First-principles data

- hydroxylated ZrO$_2$($\bar{1}$11) in the monoclinic phase, with 4.5 bridging OH/nm², reaction O-H* + MoCl5 → O-MoCl4* + HCl at a full inhibitor layer of butanal (bound by butanal + H* → C4H9O*; 3.0 per nm²), less one molecule per cell,, 1.33 nm² supercell, gas pressure 10 Pa: transition-state theory on optB88-vdW//r2SCAN+rVV10 (remark: not checked against measurements; with estimated vibrations) log10 of the rate constant of the reaction from the adsorbed state in s⁻¹ (400 °C) 8.6
- amorphous SiO$_2$ surface bearing 4.1 OH groups per nm², reaction O-H* + HfCl4 → O-HfCl3* + HCl at a full inhibitor layer of benzoic acid (bound by PhCOOH + OH* → C7H5O2* + H2O; 3.4 per nm²), 1.45 nm² supercell, gas pressure 10 Pa: transition-state theory on rev-vdW-DF2//r2SCAN+rVV10 (remark: not checked against measurements; one patch of a glass that a learned potential made; the slab has a lower form; with estimated vibrations) log10 of the rate constant of the reaction from the adsorbed state in s⁻¹ (250 °C) -5.0
- amorphous HfO2 with 6.7 OH per nm², reaction O-H* + HfCp(NMe2)3 → O-Hf(C5H5)(NMe2)2* + HNMe2 (HfCp(NMe2)3 = (cyclopentadienyl)tris(dimethylamido)hafnium) at a full inhibitor layer of trimethoxy(phenyl)silane (bound by SiPh(OMe)3 + H* → SiC8H11O2* + CH4O; 2.5 per nm²), 1.19 nm² cell, gas at 10 Pa: transition-state theory on HSE06-D3(BJ)//r2SCAN+rVV10 (remark: not checked against measurements; a structure isn't fully relaxed; from a constrained structure, not a true saddle; one patch of a glass that a learned potential made; with estimated vibrations) log10 of the rate constant of the reaction from the adsorbed state in s⁻¹ (250 °C) -50.2
- bare Ru(0001) surface, reaction MeSO3H → CH3O3S* + H* (by C-H scission; MeSO3H = methanesulfonic acid), 1.01 nm² supercell, gas pressure 10 Pa: transition-state theory on rev-vdW-DF2//r2SCAN+rVV10 (remark: this method missed its lab check on sticking probabilities; a lower, reacted state exists; with estimated vibrations) log10 of the rate constant of the reaction from the adsorbed state in s⁻¹ (250 °C) 7.7
- pristine (100) surface of TiN, reaction [C11H19O2]* + Ru(EtCp)2 → EtCp* + [C11H19O2]Ru(EtCp)* (Ru(EtCp)2 = bis(ethylcyclopentadienyl)ruthenium) at a full inhibitor layer of 2,2,6,6-tetramethyl-3,5-heptanedione (enol) (bound by Hthd → C11H19O2* + ½ H2; 1.7 per nm²), less one molecule per cell,, 1.78 nm² supercell, gas pressure 10 Pa: transition-state theory on optB88-vdW//r2SCAN+rVV10 (remark: not checked against measurements; from a constrained structure, not a true saddle; its electronic state is in doubt; with estimated vibrations) log10 of the rate constant of the reaction from the adsorbed state in s⁻¹ (250 °C) -39.3
- amorphous Al$_2$O$_3$ with a surface F density of 7.2 nm⁻², reaction F* + Hf(MeCp)2Me(OMe) → Me* + Hf(MeCp)2F(OMe) (Hf(MeCp)2Me(OMe) = methoxo(methyl)bis(methylcyclopentadienyl)hafnium), 2.22 nm² supercell, gas pressure 10 Pa: transition-state theory on optB88-vdW//r2SCAN+rVV10 (remark: r2SCAN+rVV10 missed its lab check on sticking probabilities; a lower path may exist; an unconfirmed saddle; one patch of a glass that a learned potential made; the slab has a lower form; with estimated vibrations) log10 of the rate constant of the reaction from the adsorbed state in s⁻¹ (250 °C) -2.5
- bare W(110) surface, reaction TaCl5 → TaCl4* + Cl* at a full inhibitor layer of aniline (bound by aniline → C6H6N* + ½ H2; 2.7 per nm²), 1.48 nm² supercell, gas pressure 10 Pa: transition-state theory on optB88-vdW//r2SCAN+rVV10 (remark: not checked against measurements; an unconfirmed saddle; with estimated vibrations) log10 of the rate constant of the reaction from the adsorbed state in s⁻¹ (400 °C) 11.7
- bare Mo(110) surface, reaction MoO2Cl2 → MoO2Cl* + Cl* at a full inhibitor layer of iodoethane (bound by EtI → C2H5* + I*; 2.6 per nm²), 1.54 nm² supercell, gas pressure 10 Pa: transition-state theory on rev-vdW-DF2//r2SCAN+rVV10 (remark: not checked against measurements; a higher saddle may lie on the way; from a constrained structure, not a true saddle; the inhibitors move aside, over an unknown barrier; with estimated vibrations) log10 of the rate constant of the reaction from the adsorbed state in s⁻¹ (400 °C) 12.6, log10 of the reverse rate constant in s⁻¹ (400 °C) 8.6, log10 of the reaction probability per collision (400 °C) 0.0
- bare Cu(111) surface, reaction AlH3(NMe3) → AlH2(NMe3)* + H* (AlH3(NMe3) = trihydrido(trimethylamine)aluminium) at a full inhibitor layer of aniline (bound by aniline → C6H6N* + ½ H2; 5.4 per nm²), 1.48 nm² supercell, gas pressure 10 Pa: transition-state theory on optB88-vdW//r2SCAN+rVV10 (remark: not checked against measurements; a lower path may exist; from a constrained structure, not a true saddle; with estimated vibrations) log10 of the rate constant of the reaction from the adsorbed state in s⁻¹ (250 °C) -23.9
- β-Si$_3$N$_4$(0001) with a mixed termination of Si-H at 6.0 nm⁻² and NH at 6.0 nm⁻², reaction Si-H* + MoCl5 → Si-MoCl4* + HCl, 1.50 nm² supercell, gas pressure 10 Pa: transition-state theory on optB88-vdW//r2SCAN+rVV10 (remark: r2SCAN+rVV10 missed its lab check on sticking probabilities; an approximate top, which may be no true saddle; includes a rearrangement of the surface; the adsorbed molecule has a nearly broken bond) log10 of the rate constant of the reaction from the adsorbed state in s⁻¹ (250 °C) 4.7
- model of the native oxide film on cobalt, wurtzite CoO(0001) with bridging OH at a surface density of 5.7 nm⁻², reaction Mo(C6H6)2 → C12H11Mo* + H* (by C-H scission), 1.40 nm² supercell, gas pressure 10 Pa: transition-state theory on HSE06-D3(BJ)//r2SCAN+rVV10 (remark: r2SCAN+rVV10 missed its lab check on sticking probabilities; a lower path may exist; with estimated vibrations) log10 of the rate constant of the reaction from the adsorbed state in s⁻¹ (250 °C) -8.1
- OH-terminated a-MoO$_3$ (4.1 OH/nm²) as a model for molybdenum native oxide, reaction Ru(EtCp)(NC4H4) → C11H12NRu* + H* (by C-H scission; Ru(EtCp)(NC4H4) = (ethylcyclopentadienyl)(pyrrolyl)ruthenium), 1.46 nm² supercell, gas pressure 10 Pa: transition-state theory on optB88-vdW//r2SCAN+rVV10 (remark: r2SCAN+rVV10 missed its lab check on sticking probabilities; an upper limit; from a constrained structure, not a true saddle; its electronic state is in doubt; one patch of a glass that a learned potential made; with estimated vibrations) log10 of the rate constant of the reaction from the adsorbed state in s⁻¹ (250 °C) -11.8
- native oxide of tungsten, modeled as amorphous WO$_3$ with 4.1 OH per nm², reaction O-[C6H11]* + HfCl4 → O-HfCl3* + [C6H11]Cl at a full inhibitor layer of 3-hexyne (bound by hexyne + H* → C6H11*; 2.7 per nm²), less one molecule per cell,, 1.46 nm² supercell, gas pressure 10 Pa: transition-state theory on optB88-vdW//r2SCAN+rVV10 (remark: not checked against measurements; from a constrained structure, not a true saddle; its electronic state is in doubt; one patch of a glass that a learned potential made; other bonds change too; with estimated vibrations) log10 of the rate constant of the reaction from the adsorbed state in s⁻¹ (250 °C) -13.3